Simulation summary

| Formula | Space group | Method | D(E) averaged from about 0.4 eV below to about 0.4 eV above E_F [states/eV per atom] |
|---|---|---|---|
| Al4Ga2N3As3 | Pmm2 | DFT-r2SCAN | 0.059 |